Relaxed structures from a DFT study of a Ga vacancy near the interface of pseudomorphic Al0.5Ga0.5N on GaN(0001)

They can include metastable forms and reference structures, such as a clean host or a free molecule. Learned potentials proposed many of the starting structures, and made any amorphous part.

A periodic cell (Al40Ga119N160, charge +3), relaxed in r2SCAN:
319
Lattice="12.7344 0 0 0 11.0283 0 0 0 25.6158" pbc="T T T"
N -0.001 1.84 0.724
N 3.18 1.839 0.684
N 6.368 1.841 0.728
N 9.547 1.84 0.684
N 1.587 4.598 0.682
N 4.775 4.6 0.729
N 7.955 4.598 0.684
N 11.139 4.601 0.724
N 3.184 7.359 0.725
N 6.364 7.355 0.684
N 9.549 7.356 0.73
N 12.728 7.356 0.681
N 1.592 10.112 0.728
N 4.772 10.11 0.684
N 7.959 10.112 0.73
N 11.139 10.111 0.684
Ga 1.596 0.924 1.338
Ga 4.772 0.918 1.327
Ga 7.966 0.924 1.343
Ga 11.137 0.919 1.33
Ga 0.001 3.681 1.333
Ga 3.178 3.677 1.326
Ga 6.374 3.682 1.34
Ga 9.544 3.676 1.329
Ga 1.586 6.438 1.322
Ga 4.781 6.442 1.339
Ga 7.953 6.433 1.333
Ga 11.148 6.439 1.342
Ga 3.19 9.197 1.343
Ga 6.363 9.19 1.333
Ga 9.557 9.196 1.344
Ga 12.729 9.191 1.331
N 1.586 0.924 3.297
N 4.772 0.921 3.292
N 7.959 0.922 3.302
N 11.136 0.923 3.294
N 3.174 3.682 3.293
N 6.366 3.68 3.299
N 9.54 3.68 3.293
N 12.72 3.68 3.289
N 1.582 6.449 3.284
N 4.771 6.445 3.299
N 7.95 6.437 3.299
N 11.137 6.44 3.301
N 3.18 9.2 3.306
N 6.36 9.193 3.298
N 9.548 9.195 3.303
N 12.727 9.198 3.295
Ga 3.178 1.838 3.907
Ga 6.364 1.84 3.916
Ga 9.547 1.844 3.925
Ga 12.725 1.843 3.917
Ga 1.569 4.61 3.893
Ga 4.772 4.604 3.904
Ga 7.954 4.6 3.926
Ga 11.129 4.6 3.92
Ga 3.175 7.358 3.919
Ga 6.361 7.358 3.93
Ga 9.542 7.355 3.926
Ga 12.724 7.361 3.924
Ga 1.582 10.115 3.924
Ga 4.772 10.114 3.926
Ga 7.953 10.11 3.924
Ga 11.136 10.115 3.928
N 1.552 4.623 5.842
N 3.18 1.839 5.874
N 6.37 1.838 5.882
N 9.55 1.846 5.885
N 12.731 1.846 5.884
N 4.773 4.605 5.873
N 7.949 4.601 5.891
N 11.125 4.604 5.882
N 3.177 7.361 5.889
N 6.357 7.359 5.899
N 9.541 7.355 5.887
N 12.721 7.366 5.885
N 1.585 10.119 5.894
N 4.771 10.117 5.893
N 7.955 10.108 5.886
N 11.136 10.116 5.888
Ga 3.143 3.704 6.404
Ga 1.585 0.929 6.497
Ga 4.78 0.928 6.494
Ga 7.968 0.916 6.503
Ga 11.139 0.924 6.511
Ga 6.364 3.673 6.494
Ga 9.543 3.682 6.517
Ga 12.718 3.688 6.501
Ga 1.577 6.446 6.502
Ga 4.766 6.441 6.501
Ga 7.954 6.438 6.517
Ga 11.134 6.439 6.516
Ga 3.179 9.2 6.512
Ga 6.365 9.199 6.518
Ga 9.549 9.191 6.515
Ga 12.725 9.198 6.516
N 3.098 3.729 8.332
N 1.606 0.947 8.504
N 4.778 0.945 8.482
N 7.98 0.904 8.462
N 11.148 0.922 8.473
N 6.345 3.663 8.482
N 9.528 3.682 8.48
N 12.708 3.685 8.461
N 4.756 6.417 8.511
N 7.944 6.436 8.482
N 11.135 6.438 8.478
N 1.578 6.458 8.461
N 0 9.206 8.479
N 3.182 9.204 8.484
N 6.354 9.197 8.486
N 9.553 9.184 8.477
Ga 3.184 1.935 8.938
Ga 4.694 4.552 8.939
Ga 6.413 1.813 9.1
Ga 9.559 1.842 9.099
Ga 12.721 1.859 9.089
Ga 1.556 4.619 9.107
Ga 7.938 4.6 9.104
Ga 11.124 4.601 9.113
Ga 9.544 7.348 9.112
Ga 3.159 7.363 9.094
Ga 6.36 7.354 9.093
Ga 12.723 7.362 9.107
Ga 1.587 10.122 9.088
Ga 4.768 10.129 9.102
Ga 7.968 10.098 9.102
Ga 11.138 10.114 9.107
N 3.966 2.515 10.795
N 4.588 3.586 10.794
N 1.473 4.674 11.008
N 6.526 1.741 11.066
N 9.582 1.846 11.056
N 12.727 1.862 11.056
N 7.899 4.59 11.065
N 11.11 4.59 11.07
N 9.536 7.328 11.072
N 3.155 7.386 11.064
N 6.36 7.359 11.06
N 12.727 7.363 11.063
N 1.585 10.129 11.06
N 7.988 10.072 11.063
N 11.146 10.114 11.068
N 4.762 10.164 11.07
Ga 8.066 0.859 11.728
Ga 11.117 0.919 11.724
Ga 0.013 3.709 11.717
Ga 9.54 3.674 11.722
Ga 1.579 6.411 11.732
Ga 7.954 6.42 11.733
Ga 11.139 6.422 11.705
Ga 6.392 9.235 11.722
Ga 9.568 9.157 11.713
Ga 12.7 9.159 11.727
Ga 3.17 9.253 11.726
Ga 1.302 0.791 11.827
Ga 4.942 0.931 11.772
Ga 6.452 3.53 11.756
Ga 4.75 6.781 11.826
N 1.629 0.937 13.659
N 4.756 0.904 13.681
N 8.01 0.924 13.669
N 11.123 0.905 13.68
N 0.019 3.701 13.658
N 6.396 3.684 13.658
N 9.509 3.656 13.678
N 1.554 6.427 13.683
N 7.926 6.413 13.683
N 4.806 6.455 13.663
N 11.172 6.452 13.653
N 3.219 9.208 13.66
N 6.337 9.171 13.674
N 9.59 9.204 13.658
N 12.709 9.179 13.68
N 3.14 3.662 13.84
Ga 6.393 1.829 14.317
Al 9.558 1.841 14.286
Al 3.195 1.859 14.27
Ga 12.718 1.872 14.314
Al 1.592 4.596 14.261
Ga 4.75 4.568 14.269
Al 7.961 4.597 14.282
Ga 11.136 4.601 14.288
Ga 3.151 7.352 14.316
Al 6.392 7.357 14.296
Ga 9.559 7.351 14.292
Al 12.726 7.351 14.278
Ga 1.596 10.087 14.318
Al 4.781 10.104 14.286
Ga 7.976 10.102 14.301
Al 11.143 10.111 14.281
N 3.152 1.802 16.166
N 9.522 1.819 16.168
N 0.033 1.856 16.245
N 6.402 1.853 16.247
N 1.544 4.586 16.172
N 4.815 4.62 16.233
N 7.925 4.575 16.163
N 11.166 4.612 16.237
N 6.334 7.335 16.168
N 12.697 7.337 16.163
N 3.213 7.371 16.245
N 9.579 7.368 16.238
N 1.622 10.125 16.246
N 4.746 10.089 16.164
N 7.99 10.123 16.243
N 11.11 10.091 16.165
Al 1.597 0.921 16.823
Ga 4.769 0.912 16.827
Al 7.971 0.919 16.821
Ga 11.134 0.912 16.827
Al -0.001 3.685 16.818
Ga 3.171 3.674 16.794
Al 6.373 3.682 16.817
Ga 9.542 3.672 16.823
Ga 1.574 6.429 16.825
Al 4.782 6.435 16.818
Ga 7.954 6.426 16.824
Al 11.145 6.435 16.815
Al 3.193 9.195 16.824
Ga 6.362 9.187 16.828
Al 9.558 9.19 16.817
Ga 12.72 9.183 16.826
N 1.627 0.939 18.705
N 7.995 0.938 18.705
N 0.032 3.696 18.704
N 6.401 3.696 18.702
N 4.81 6.453 18.702
N 11.177 6.453 18.701
N 3.22 9.211 18.705
N 9.587 9.21 18.703
N 4.745 0.9 18.773
N 11.112 0.9 18.774
N 3.152 3.657 18.757
N 9.518 3.658 18.772
N 1.559 6.417 18.774
N 7.926 6.414 18.771
N 6.336 9.171 18.774
N 12.703 9.172 18.773
Ga 0.007 1.843 19.348
Al 3.18 1.839 19.341
Ga 6.377 1.843 19.347
Al 9.547 1.836 19.346
Al 1.589 4.591 19.339
Ga 4.779 4.597 19.342
Al 7.954 4.592 19.346
Ga 11.148 4.601 19.347
Al 6.363 7.348 19.346
Al 12.728 7.349 19.346
Ga 3.191 7.356 19.348
Ga 9.559 7.356 19.347
Ga 1.599 10.113 19.349
Al 4.772 10.106 19.349
Ga 7.969 10.113 19.349
Al 11.138 10.106 19.347
N 3.149 1.819 21.231
N 9.516 1.818 21.235
N 1.557 4.574 21.23
N 7.923 4.575 21.234
N 6.332 7.332 21.234
N 12.698 7.332 21.235
N 4.741 10.09 21.236
N 11.107 10.089 21.235
N 0.031 1.856 21.304
N 6.399 1.856 21.304
N 4.806 4.613 21.301
N 11.173 4.613 21.304
N 3.215 7.37 21.304
N 9.581 7.37 21.303
N 1.623 10.127 21.304
N 7.99 10.127 21.305
Al 1.598 0.922 21.869
Ga 4.766 0.915 21.869
Al 7.964 0.921 21.871
Ga 11.133 0.914 21.869
Al 0.005 3.679 21.868
Ga 3.175 3.672 21.868
Al 6.371 3.679 21.869
Ga 9.541 3.671 21.869
Ga 1.583 6.427 21.867
Al 4.78 6.435 21.869
Ga 7.95 6.428 21.869
Al 11.146 6.436 21.87
Al 3.188 9.193 21.87
Ga 6.359 9.185 21.87
Al 9.555 9.192 21.871
Ga 12.725 9.185 21.869
N 1.627 0.94 23.765
N 4.74 0.9 23.83
N 7.993 0.94 23.767
N 11.107 0.9 23.829
N 0.034 3.698 23.765
N 3.148 3.658 23.829
N 6.401 3.698 23.766
N 9.514 3.657 23.829
N 1.556 6.415 23.828
N 7.923 6.415 23.83
N 4.81 6.455 23.766
N 11.176 6.455 23.766
N 3.218 9.213 23.766
N 6.332 9.171 23.83
N 9.585 9.211 23.768
N 12.699 9.172 23.829
Ga 0.002 1.84 24.383
Al 3.18 1.838 24.394
Ga 6.37 1.841 24.386
Al 9.547 1.837 24.395
Al 1.587 4.595 24.393
Ga 4.778 4.599 24.385
Al 7.954 4.595 24.395
Ga 11.144 4.598 24.383
Ga 3.187 7.356 24.383
Al 6.364 7.352 24.395
Ga 9.553 7.355 24.387
Al 12.729 7.352 24.393
Ga 1.595 10.112 24.385
Al 4.772 10.109 24.395
Ga 7.962 10.112 24.387
Al 11.138 10.108 24.395

A periodic cell (Al40Ga119N160, charge +3), relaxed in r2SCAN:
319
Lattice="12.7344 0 0 0 11.0283 0 0 0 25.6158" pbc="T T T"
N 0.004 1.84 0.734
N 3.183 1.84 0.694
N 6.371 1.841 0.739
N 9.553 1.838 0.69
N 1.594 4.595 0.694
N 4.78 4.598 0.744
N 7.96 4.594 0.693
N 11.148 4.598 0.734
N 0.001 7.353 0.69
N 3.188 7.356 0.74
N 6.367 7.353 0.694
N 9.557 7.354 0.735
N 1.596 10.111 0.736
N 4.774 10.11 0.689
N 7.963 10.112 0.735
N 11.145 10.11 0.691
Ga 1.596 0.922 1.347
Ga 4.772 0.916 1.331
Ga 7.969 0.923 1.345
Ga 11.142 0.917 1.337
Ga 0.007 3.678 1.346
Ga 3.181 3.675 1.338
Ga 6.376 3.68 1.35
Ga 9.553 3.674 1.332
Ga 1.588 6.433 1.333
Ga 7.959 6.433 1.33
Ga 11.153 6.437 1.348
Ga 3.19 9.197 1.349
Ga 6.364 9.192 1.332
Ga 9.56 9.195 1.345
Ga 12.732 9.188 1.337
Ga 4.783 6.439 1.351
N 1.596 0.923 3.313
N 4.779 0.92 3.303
N 7.97 0.924 3.311
N 11.151 0.922 3.308
N 0.009 3.677 3.312
N 3.191 3.68 3.319
N 6.378 3.681 3.326
N 9.563 3.678 3.303
N 1.595 6.437 3.304
N 4.783 6.441 3.327
N 7.968 6.439 3.301
N 11.156 6.436 3.314
N 0.007 9.191 3.309
N 3.19 9.199 3.318
N 6.37 9.199 3.304
N 9.562 9.195 3.31
Ga 0.006 1.842 3.933
Ga 3.188 1.833 3.917
Ga 6.373 1.831 3.915
Ga 9.562 1.842 3.925
Ga 1.591 4.603 3.917
Ga 4.785 4.601 3.919
Ga 7.981 4.604 3.914
Ga 11.155 4.598 3.928
Ga 0.009 7.357 3.934
Ga 3.179 7.362 3.919
Ga 6.385 7.366 3.914
Ga 9.564 7.357 3.92
Ga 1.593 10.116 3.931
Ga 4.782 10.116 3.93
Ga 7.97 10.113 3.92
Ga 11.152 10.113 3.929
N 0.014 1.847 5.914
N 3.189 1.835 5.894
N 6.373 1.829 5.899
N 9.564 1.844 5.897
N 1.595 4.604 5.894
N 4.793 4.606 5.941
N 7.991 4.607 5.891
N 11.167 4.599 5.905
N 0.02 7.354 5.91
N 3.178 7.366 5.903
N 6.391 7.374 5.892
N 9.57 7.357 5.892
N 1.597 10.124 5.909
N 4.781 10.125 5.909
N 7.973 10.114 5.893
N 11.157 10.111 5.898
Ga 3.164 3.665 6.448
Ga 6.424 3.662 6.447
Ga 4.789 6.489 6.45
Ga 1.599 0.927 6.534
Ga 4.772 0.931 6.527
Ga 7.979 0.918 6.506
Ga 11.154 0.918 6.514
Ga 0.016 3.681 6.534
Ga 9.582 3.678 6.511
Ga 1.598 6.428 6.531
Ga 7.982 6.448 6.503
Ga 11.158 6.438 6.517
Ga 0.01 9.193 6.522
Ga 3.185 9.209 6.517
Ga 6.38 9.215 6.511
Ga 9.566 9.194 6.51
N 7.966 0.928 8.481
N 11.152 0.916 8.482
N 1.622 0.951 8.528
N 4.753 0.959 8.525
N 0.051 3.684 8.527
N 3.209 3.689 8.461
N 6.415 3.677 8.48
N 9.583 3.682 8.485
N 1.618 6.398 8.528
N 7.975 6.447 8.477
N 11.164 6.436 8.489
N 4.795 6.474 8.483
N 0.02 9.186 8.495
N 3.19 9.202 8.492
N 6.365 9.218 8.486
N 9.56 9.193 8.48
Ga 4.812 4.616 8.658
Ga 6.379 1.831 9.086
Ga 9.567 1.84 9.1
Ga 12.728 1.833 9.12
Ga 8.008 4.618 9.08
Ga 11.177 4.602 9.109
Ga 0.022 7.345 9.117
Ga 3.182 7.371 9.091
Ga 6.404 7.385 9.08
Ga 9.576 7.36 9.104
Ga 1.596 10.126 9.111
Ga 4.772 10.136 9.11
Ga 7.976 10.115 9.092
Ga 11.155 10.104 9.107
Ga 3.182 1.906 9.157
Ga 1.655 4.564 9.158
N 7.991 4.622 11.047
N 6.391 7.384 11.049
N 6.349 1.844 11.053
N 9.544 1.839 11.064
N 12.684 1.811 11.075
N 11.204 4.59 11.074
N 0.071 7.291 11.079
N 9.569 7.338 11.069
N 3.181 7.361 11.059
N 7.966 10.106 11.059
N 11.154 10.077 11.066
N 1.589 10.151 11.075
N 4.742 10.198 11.078
N 3.079 2.142 11.229
N 1.813 4.358 11.232
Ga 7.987 0.888 11.706
Ga 11.117 0.88 11.722
Ga 1.524 0.954 11.742
Ga 4.735 1.021 11.749
Ga 0.012 3.606 11.742
Ga 9.625 3.667 11.717
Ga 11.17 6.427 11.713
Ga 7.985 6.455 11.73
Ga 0.012 9.165 11.718
Ga 9.563 9.173 11.706
Ga 3.156 9.258 11.716
Ga 6.365 9.275 11.718
Ga 6.675 3.523 11.79
N 3.056 3.603 11.769
Ga 1.655 6.368 11.752
Ga 4.788 6.782 11.794
N 3.049 3.598 13.372
N 7.964 0.932 13.644
N 6.379 3.688 13.629
N 4.792 6.442 13.631
N 3.199 9.194 13.65
N 9.564 9.199 13.649
N 1.573 0.905 13.664
N 4.72 0.9 13.675
N 11.08 0.882 13.677
N 9.493 3.652 13.666
N 12.716 3.665 13.665
N 1.553 6.396 13.678
N 7.917 6.413 13.672
N 11.162 6.439 13.654
N 6.315 9.166 13.665
N 12.688 9.151 13.672
Al 3.132 1.792 14.216
Al 1.528 4.576 14.216
Ga 4.721 4.565 14.174
Ga 6.348 1.803 14.306
Al 9.531 1.827 14.275
Ga 12.69 1.813 14.306
Al 7.961 4.61 14.286
Ga 11.114 4.591 14.297
Al 12.713 7.34 14.273
Ga 3.144 7.354 14.308
Al 6.381 7.354 14.285
Ga 9.552 7.352 14.291
Ga 1.562 10.085 14.297
Al 4.756 10.098 14.273
Ga 7.954 10.1 14.291
Al 11.126 10.093 14.273
N 3.128 1.829 16.099
N 1.556 4.551 16.1
N 4.766 4.591 16.13
N 0.006 1.841 16.237
N 6.379 1.848 16.226
N 9.498 1.811 16.155
N 7.905 4.569 16.152
N 11.154 4.603 16.234
N 6.317 7.324 16.151
N 12.691 7.318 16.154
N 3.2 7.36 16.227
N 9.566 7.36 16.232
N 1.609 10.115 16.233
N 4.725 10.086 16.15
N 7.972 10.118 16.23
N 11.096 10.076 16.157
Al 1.579 0.916 16.799
Ga 4.739 0.912 16.806
Al 7.951 0.913 16.817
Ga 11.113 0.899 16.824
Ga 3.155 3.661 16.802
Al 6.346 3.674 16.789
Ga 9.527 3.659 16.824
Al 12.725 3.666 16.8
Ga 1.567 6.407 16.806
Al 4.763 6.418 16.788
Ga 7.94 6.423 16.823
Al 11.134 6.427 16.815
Al 3.174 9.188 16.816
Ga 6.341 9.182 16.822
Al 9.543 9.184 16.815
Ga 12.711 9.173 16.823
N 1.621 0.935 18.683
N 4.726 0.897 18.75
N 7.979 0.934 18.695
N 0.028 3.692 18.683
N 3.141 3.651 18.743
N 6.38 3.695 18.672
N 4.799 6.435 18.671
N 11.166 6.448 18.696
N 3.209 9.2 18.694
N 9.573 9.205 18.697
N 11.098 0.894 18.767
N 9.504 3.651 18.765
N 1.55 6.401 18.75
N 7.915 6.409 18.763
N 6.321 9.164 18.762
N 12.692 9.164 18.766
Ga -0.001 1.837 19.341
Al 3.166 1.83 19.341
Ga 6.359 1.84 19.34
Al 9.533 1.829 19.348
Al 1.576 4.584 19.341
Ga 4.769 4.592 19.346
Al 7.938 4.586 19.34
Ga 11.141 4.593 19.345
Ga 3.182 7.345 19.34
Al 6.348 7.34 19.339
Al 12.721 7.341 19.343
Ga 1.59 10.109 19.345
Al 4.758 10.102 19.343
Al 11.127 10.099 19.347
Ga 9.549 7.351 19.35
Ga 7.955 10.107 19.35
N 3.141 1.816 21.226
N 9.507 1.813 21.232
N 1.552 4.569 21.226
N 7.913 4.569 21.226
N 6.321 7.326 21.225
N 12.695 7.326 21.228
N 4.733 10.088 21.227
N 11.101 10.084 21.232
N 0.026 1.852 21.295
N 6.389 1.854 21.294
N 4.798 4.609 21.296
N 11.167 4.608 21.297
N 3.209 7.364 21.293
N 9.574 7.365 21.301
N 1.617 10.125 21.297
N 7.982 10.123 21.301
Al 1.59 0.919 21.874
Ga 4.759 0.912 21.874
Al 7.955 0.919 21.874
Ga 11.128 0.91 21.873
Al -0.001 3.674 21.873
Ga 3.167 3.667 21.877
Al 6.364 3.675 21.876
Ga 9.534 3.667 21.873
Ga 1.578 6.423 21.874
Al 4.773 6.432 21.876
Ga 7.941 6.423 21.873
Al 11.142 6.431 21.873
Al 3.182 9.189 21.871
Ga 6.35 9.18 21.873
Al 9.549 9.189 21.876
Ga 12.72 9.181 21.873
N 1.626 0.939 23.767
N 4.738 0.899 23.831
N 7.991 0.939 23.768
N 11.107 0.898 23.83
N 0.035 3.696 23.767
N 3.148 3.655 23.833
N 6.399 3.696 23.769
N 9.514 3.656 23.83
N 1.557 6.411 23.831
N 7.921 6.412 23.831
N 4.808 6.452 23.769
N 11.177 6.452 23.767
N 3.217 9.208 23.766
N 6.33 9.168 23.83
N 9.584 9.21 23.769
N 12.699 9.169 23.83
Ga 0.003 1.839 24.394
Al 3.178 1.835 24.405
Ga 6.37 1.84 24.396
Al 9.547 1.835 24.402
Al 1.587 4.592 24.405
Ga 4.778 4.597 24.399
Al 7.954 4.592 24.404
Ga 11.146 4.597 24.393
Al 6.362 7.349 24.404
Al 12.73 7.35 24.402
Ga 3.187 7.354 24.397
Ga 9.555 7.354 24.393
Ga 1.595 10.111 24.394
Al 4.77 10.106 24.402
Ga 7.962 10.111 24.393
Al 11.139 10.107 24.403

A periodic cell (Al40Ga119N160, charge +3), relaxed in r2SCAN:
319
Lattice="12.7344 0 0 0 11.0283 0 0 0 25.6158" pbc="T T T"
N 0.001 1.836 0.739
N 3.181 1.834 0.698
N 6.367 1.836 0.739
N 9.548 1.836 0.69
N 1.59 4.591 0.694
N 4.775 4.593 0.74
N 7.957 4.592 0.69
N 11.142 4.594 0.735
N 6.365 7.347 0.689
N 9.552 7.349 0.736
N 12.731 7.347 0.689
N 3.184 7.35 0.733
N 1.592 10.108 0.74
N 4.773 10.106 0.694
N 7.96 10.108 0.735
N 11.139 10.106 0.689
Ga 1.594 0.919 1.349
Ga 4.771 0.913 1.337
Ga 7.965 0.918 1.346
Ga 11.134 0.912 1.333
Ga 0.001 3.678 1.345
Ga 3.177 3.671 1.337
Ga 6.374 3.678 1.345
Ga 9.544 3.671 1.337
Ga 1.585 6.429 1.333
Ga 4.78 6.435 1.345
Ga 7.953 6.426 1.337
Ga 11.146 6.432 1.349
Ga 3.188 9.187 1.345
Ga 6.364 9.182 1.333
Ga 9.555 9.189 1.346
Ga 12.725 9.182 1.333
N 1.59 0.911 3.326
N 4.773 0.909 3.318
N 7.96 0.911 3.313
N 11.137 0.909 3.305
N 3.18 3.665 3.318
N 6.37 3.671 3.311
N 9.547 3.668 3.309
N 12.731 3.671 3.311
N 1.588 6.425 3.304
N 4.775 6.428 3.312
N 7.955 6.421 3.309
N 11.143 6.424 3.316
N 3.184 9.176 3.313
N 6.367 9.175 3.303
N 9.551 9.181 3.311
N 12.727 9.175 3.303
Ga 3.183 1.827 3.922
Ga 6.374 1.835 3.916
Ga 9.55 1.832 3.928
Ga 12.722 1.835 3.916
Ga 1.582 4.592 3.917
Ga 4.781 4.591 3.913
Ga 7.96 4.587 3.935
Ga 11.138 4.586 3.931
Ga 3.181 7.336 3.929
Ga 6.367 7.34 3.931
Ga 9.548 7.342 3.925
Ga 12.732 7.34 3.931
Ga 1.585 10.088 3.91
Ga 4.778 10.089 3.914
Ga 7.958 10.098 3.922
Ga 11.139 10.099 3.925
N 3.181 1.818 5.941
N 6.376 1.836 5.9
N 9.548 1.829 5.9
N 12.72 1.836 5.9
N 1.582 4.587 5.894
N 4.78 4.587 5.892
N 7.953 4.578 5.911
N 11.144 4.578 5.909
N 0.001 7.329 5.907
N 3.181 7.327 5.911
N 6.361 7.329 5.907
N 9.548 7.336 5.897
N 1.584 10.077 5.889
N 4.778 10.078 5.891
N 7.955 10.094 5.895
N 11.141 10.094 5.897
Ga 1.549 0.878 6.447
Ga 4.813 0.879 6.449
Ga 3.181 3.699 6.446
Ga 7.965 0.901 6.508
Ga 11.13 0.901 6.508
Ga 0.001 3.673 6.529
Ga 6.36 3.673 6.529
Ga 9.548 3.665 6.523
Ga 1.587 6.415 6.533
Ga 4.774 6.415 6.532
Ga 7.96 6.418 6.52
Ga 11.136 6.418 6.519
Ga 3.181 9.166 6.502
Ga 6.375 9.163 6.512
Ga 9.547 9.172 6.513
Ga 12.721 9.163 6.511
N 1.564 0.881 8.479
N 4.795 0.882 8.477
N 7.953 0.902 8.484
N 11.14 0.902 8.48
N 3.18 3.649 8.46
N 0.032 3.674 8.53
N 6.327 3.673 8.53
N 9.547 3.668 8.497
N 1.601 6.383 8.524
N 4.759 6.383 8.526
N 7.954 6.415 8.488
N 11.14 6.415 8.49
N 3.18 9.17 8.478
N 6.364 9.159 8.485
N 9.547 9.173 8.485
N 12.731 9.159 8.484
Ga 3.18 1.798 8.658
Ga 6.378 1.83 9.087
Ga 9.548 1.828 9.091
Ga 12.713 1.829 9.085
Ga 7.949 4.586 9.118
Ga 11.145 4.585 9.119
Ga 3.179 7.338 9.117
Ga 6.364 7.318 9.108
Ga 9.546 7.334 9.111
Ga 12.733 7.318 9.107
Ga 1.583 10.064 9.083
Ga 4.777 10.066 9.081
Ga 7.956 10.086 9.102
Ga 11.138 10.088 9.099
Ga 1.644 4.555 9.156
Ga 4.717 4.554 9.158
N 4.769 10.096 11.047
N 6.355 1.846 11.054
N 9.548 1.844 11.054
N 12.73 1.845 11.051
N 7.893 4.574 11.081
N 11.198 4.571 11.084
N 0.03 7.297 11.07
N 6.334 7.298 11.071
N 9.544 7.327 11.075
N 3.178 7.394 11.074
N 1.59 10.09 11.052
N 7.944 10.095 11.071
N 11.149 10.097 11.065
N 1.905 4.525 11.227
N 4.456 4.522 11.233
Ga 7.998 0.906 11.704
Ga 11.094 0.904 11.713
Ga 0.071 3.659 11.737
Ga 6.288 3.661 11.741
Ga 9.544 3.677 11.717
Ga 7.949 6.415 11.725
Ga 11.145 6.416 11.713
Ga 4.713 6.452 11.744
Ga 6.387 9.128 11.718
Ga 12.703 9.127 11.716
Ga 3.182 9.199 11.726
Ga 9.548 9.17 11.705
Ga 1.303 0.75 11.791
Ga 5.059 0.747 11.807
N 3.176 3.81 11.755
Ga 1.646 6.453 11.753
N 3.154 3.769 13.374
N 4.746 0.923 13.648
N 1.623 0.963 13.617
N 7.986 0.955 13.643
N 9.581 9.224 13.648
N 11.114 0.919 13.665
N 0.036 3.715 13.653
N 6.387 3.714 13.656
N 9.517 3.674 13.669
N 7.923 6.432 13.679
N 1.56 6.468 13.686
N 4.803 6.502 13.667
N 11.174 6.469 13.654
N 3.214 9.237 13.656
N 6.33 9.195 13.67
N 12.706 9.196 13.668
Al 3.184 1.891 14.156
Al 1.575 4.657 14.213
Ga 4.786 4.654 14.24
Ga 6.397 1.876 14.308
Al 9.55 1.858 14.272
Ga 12.709 1.876 14.302
Al 7.964 4.619 14.271
Ga 11.133 4.62 14.284
Ga 3.183 7.386 14.312
Al 6.376 7.377 14.282
Ga 9.55 7.368 14.288
Al 12.722 7.377 14.281
Ga 1.596 10.104 14.306
Al 4.771 10.105 14.293
Ga 7.965 10.123 14.288
Al 11.137 10.124 14.271
N 3.15 1.872 16.052
N 1.577 4.591 16.098
N 9.518 1.835 16.152
N 0.03 1.874 16.222
N 6.396 1.873 16.228
N 4.791 4.63 16.184
N 7.925 4.592 16.151
N 11.176 4.629 16.224
N 3.212 7.398 16.24
N 6.334 7.355 16.16
N 9.58 7.386 16.231
N 12.702 7.354 16.159
N 4.74 10.118 16.158
N 7.988 10.144 16.228
N 11.111 10.108 16.152
N 1.624 10.155 16.228
Ga 4.756 0.947 16.798
Al 7.968 0.936 16.816
Ga 11.131 0.928 16.821
Al 1.606 0.956 16.787
Al 0.012 3.703 16.794
Ga 3.175 3.697 16.802
Al 6.369 3.703 16.8
Ga 9.543 3.688 16.818
Ga 1.584 6.446 16.809
Ga 7.952 6.446 16.82
Al 4.779 6.458 16.805
Al 11.146 6.454 16.812
Al 3.189 9.217 16.823
Ga 6.362 9.206 16.826
Al 9.556 9.208 16.812
Ga 12.722 9.206 16.824
N 4.735 0.922 18.743
N 1.637 0.962 18.67
N 7.993 0.955 18.695
N 0.042 3.715 18.677
N 3.152 3.671 18.743
N 6.397 3.714 18.682
N 4.81 6.464 18.687
N 11.178 6.468 18.694
N 3.218 9.227 18.698
N 9.586 9.226 18.695
N 11.114 0.917 18.762
N 9.519 3.672 18.762
N 1.561 6.425 18.754
N 7.927 6.429 18.764
N 6.333 9.188 18.766
N 12.705 9.189 18.765
Ga 0.014 1.861 19.338
Al 3.179 1.853 19.343
Ga 6.372 1.86 19.341
Al 9.547 1.85 19.345
Al 1.588 4.606 19.341
Ga 4.782 4.614 19.346
Al 7.953 4.606 19.341
Ga 11.153 4.614 19.343
Ga 3.192 7.369 19.344
Al 6.361 7.362 19.343
Ga 9.559 7.371 19.348
Al 12.73 7.362 19.342
Ga 1.601 10.136 19.345
Al 4.769 10.126 19.342
Al 11.138 10.121 19.347
Ga 7.968 10.128 19.351
N 3.148 1.829 21.226
N 9.516 1.827 21.23
N 1.558 4.583 21.226
N 7.922 4.582 21.227
N 6.33 7.341 21.229
N 12.701 7.341 21.228
N 4.74 10.103 21.227
N 11.107 10.098 21.231
N 0.034 1.866 21.292
N 6.396 1.866 21.294
N 4.805 4.621 21.296
N 11.176 4.621 21.296
N 3.215 7.38 21.297
N 9.582 7.379 21.3
N 1.623 10.141 21.296
N 7.99 10.136 21.301
Al 1.597 0.933 21.876
Ga 4.766 0.924 21.876
Al 7.963 0.931 21.874
Ga 11.135 0.923 21.873
Al 0.006 3.687 21.873
Ga 3.174 3.68 21.877
Al 6.371 3.687 21.874
Ga 9.542 3.68 21.872
Ga 1.583 6.436 21.873
Al 4.779 6.445 21.874
Ga 7.949 6.436 21.873
Al 11.148 6.444 21.873
Al 3.188 9.204 21.872
Ga 6.357 9.194 21.874
Al 9.556 9.201 21.876
Ga 12.726 9.194 21.873
N 1.628 0.944 23.77
N 4.74 0.904 23.833
N 7.993 0.945 23.768
N 11.109 0.904 23.83
N 0.036 3.7 23.768
N 3.149 3.659 23.833
N 6.402 3.7 23.768
N 9.516 3.66 23.829
N 1.557 6.416 23.83
N 7.924 6.417 23.829
N 4.81 6.456 23.767
N 11.178 6.457 23.766
N 3.219 9.215 23.767
N 6.332 9.174 23.831
N 9.586 9.214 23.769
N 12.701 9.174 23.831
Ga 0.004 1.844 24.396
Al 3.18 1.839 24.407
Ga 6.372 1.844 24.396
Al 9.548 1.84 24.402
Al 1.589 4.596 24.405
Ga 4.78 4.601 24.396
Al 7.956 4.597 24.402
Ga 11.146 4.601 24.394
Ga 3.188 7.358 24.392
Al 6.364 7.353 24.402
Ga 9.555 7.357 24.395
Al 12.73 7.353 24.402
Ga 1.596 10.115 24.396
Al 4.772 10.111 24.404
Ga 7.963 10.115 24.394
Al 11.139 10.111 24.402
